Calculated properties

trigonal MoAlSi in No. 153 by PET-OMat-S (machine-learned potential) => volume 14.4 Å³/atom
monoclinic Si₄Ge₂CSn in No. 8 by PBE => formation energy 0.27 eV/atom